crystal; system; method; remark; energy of the separated products relative to the separated reactants [eV]
near-interface Ge dangling bond with three Ge back-bonds at GeO₂/Ge(001) in model 2; 2.3 Å into the Ge from interface 1, total charge 0, reaction: Ge• + H2 → Ge-H + H; r2SCAN+rVV10; "one path at one site in one model; not checked against measurements"; 1.49